Task: estimate the MACE-MPA-0 (machine-learned potential) result for Cs2Sn2Cl5I in Amm2 (+2% biaxial strain in the (001) plane, other dimensions held).
Answer: lowest ω_opt(Γ) (< 0 if imaginary) -108.0 cm^-1

Q: What does DFT (PBEsol) give for Cd4ZnS2Se3 in Imm2?
A: The lowest ω_opt(Γ) (< 0 if imaginary) is 36.04 cm^-1.